{"formula": "GdCrO₄", "case": "thin (110)-oriented layer, about 10 Å thick, with selenium in place of the outermost oxygen", "xc": "DFT-PBEsol", "mean nearest-neighbor separation [angstrom]": 1.885, "distance between the outermost atomic planes [angstrom]": 10.83, "dNN between a substituted site and the rest of the film [angstrom]": 2.217}
{"formula": "La₃Ag₂Al₄", "case": "thin (001)-oriented layer, about 8 Å thick, orientation given in the ordered crystal's axes, with indium in place of the outermost aluminum", "xc": "DFT-PBEsol", "mean nearest-neighbor separation [angstrom]": 2.887, "distance between the outermost atomic planes [angstrom]": 6.026, "dNN between a substituted site and the rest of the film [angstrom]": 2.816}
{"formula": "Ge4S6TeSe", "case": "sheet", "xc": "DFT-r2SCAN", "mean nearest-neighbor separation [angstrom]": 2.434, "distance between the outermost atomic planes [angstrom]": 3.510, "lattice constant a [angstrom]": 3.425, "b [angstrom]": 12.27, "mean bond length at the Se site for 3-fold coordination [angstrom]": 2.528, "mean bond length at the Te site for 3-fold coordination [angstrom]": 2.856}
{"formula": "(101) Fe₃GaAl₂ surface", "sg": "No. 123", "case": "10.8 Å thick film", "xc": "DFT-PBEsol", "mean nearest-neighbor separation [angstrom]": 2.423, "slab thickness between the outermost nuclei [angstrom]": 9.779, "shortest interatomic distance [angstrom]": 2.368}
{"formula": "(100) YZn₂Ga₂ surface", "sg": "No. 139", "case": "10.1 Å thick film", "xc": "DFT-r2SCAN", "mean nearest-neighbor separation [angstrom]": 2.622, "slab thickness between the outermost nuclei [angstrom]": 8.541, "shortest interatomic distance [angstrom]": 2.397}
{"formula": "(110) LiTaIrAl surface", "sg": "No. 216", "case": "10.8 Å thick film", "xc": "DFT-r2SCAN", "mean nearest-neighbor separation [angstrom]": 2.585, "slab thickness between the outermost nuclei [angstrom]": 11.17, "shortest interatomic distance [angstrom]": 2.486}
{"formula": "O3-NaCoO2", "sg": "R-3m", "case": "(11-20) surface, 7.2 Å film", "xc": "DFT-r2SCAN", "remark": "doubtful: the run may have ended in a false, metastable or unconverged electronic or spin state", "mean nearest-neighbor separation [angstrom]": 1.993, "slab thickness between the outermost nuclei [angstrom]": 6.512, "shortest interatomic distance [angstrom]": 1.788}
{"formula": "W₂ReS₃Se₃", "sg": "No. 8", "case": "freestanding sheet, 2-layer", "xc": "r²SCAN+D3(BJ)", "mean nearest-neighbor separation [angstrom]": 2.428, "distance between the outermost atomic planes [angstrom]": 9.768, "average layer spacing d_avg [angstrom]": 6.340}
{"formula": "GeSc2Te4", "sg": "I-4m2", "case": "(100) surface, 14.6 Å film", "xc": "DFT-HSE06", "mean nearest-neighbor separation [angstrom]": 2.814, "slab thickness between the outermost nuclei [angstrom]": 12.78, "shortest interatomic distance [angstrom]": 2.728}
{"formula": "(010) CeSi surface", "sg": "No. 62", "case": "5.8 Å thick film", "xc": "DFT-PBEsol", "mean nearest-neighbor separation [angstrom]": 2.699, "slab thickness between the outermost nuclei [angstrom]": 3.924, "shortest interatomic distance [angstrom]": 2.386}
{"formula": "LaNiIn", "sg": "P-62m", "case": "(10-10) surface, 19.2 Å film", "xc": "DFT-r2SCAN", "mean nearest-neighbor separation [angstrom]": 2.827, "slab thickness between the outermost nuclei [angstrom]": 18.00, "shortest interatomic distance [angstrom]": 2.670}
{"formula": "InGa₂Te₂Se", "sg": "No. 8", "case": "freestanding sheet, 2-layer", "xc": "HSE06+D3", "mean nearest-neighbor separation [angstrom]": 2.572, "distance between the outermost atomic planes [angstrom]": 13.71, "average layer spacing d_avg [angstrom]": 7.831}